Crystal & Symmetry & Method & Remark & off-stoichiometry residual resistivity coefficient per at.% Ta excess, for Ta-rich material with V_Si vacancies at low defect concentration [uOhm cm] \\
\hline
TaSi2 & P6222 & RPBE + defect scattering theory & not checked against measurements; this defect holds the excess only below a site fraction of about 7e-09 at 400 °C & 131 \\